Calculated properties

compound; system; method; remark; reacting N···H separation at the transition state [angstrom]; reacting O···H separation at the transition state [angstrom]
a-HfO2 (6.7 OH/nm²); "reaction Hf(NMe2)4 → HfC8H24N4(H)* (in which the surface's O-H bond parts, with what it took from the surface in brackets; Hf(NMe2)4 = tetrakis(dimethylamido)hafnium) at a full inhibitor layer of hexamethyldisilazane (bound by SiMe3(NHSiMe3) + H* → SiC3H9* + SiC3H11N; 2.5 per nm²), less one molecule per cell,, 1.19 nm² cell"; r2SCAN+rVV10; one patch of a glass that a learned potential made; 1.32; 1.20